formula  system  theory  remark  result
hydrogen-terminated germanium (110) with one Ge-H bond per top-layer atom  etch step (*Ge)(*GeH)2GeH + HF(g) + H2O(g) → (*Ge)(*GeH)2GeF + H2(g) + H2O(g) (HF replacing H, with H2O as the proton's relay), 1.36 nm² cell  HSE06-D3(BJ)//r2SCAN+rVV10  its k-points omit Γ, so the gap may be too wide  lowest unoccupied level of the slab (after the step, with any gaseous product gone, relative to vacuum) -2.89 eV
fluorinated α-Al2O3(0001), with 15.3 bridging F per nm², after replacing 4.4 O per nm² by 2 F each  reaction O(surface) + 2 HF(g) → 2 F(surface) + H2O(g), 1.37 nm² cell  r2SCAN+rVV10  not checked against measurements; a rebuilt layer, which a real surface needn't reach  mean reaction energy (from zero up to this coverage) -0.77 eV; mean reaction energy (from 2.9 per nm² up to this coverage) -1.11 eV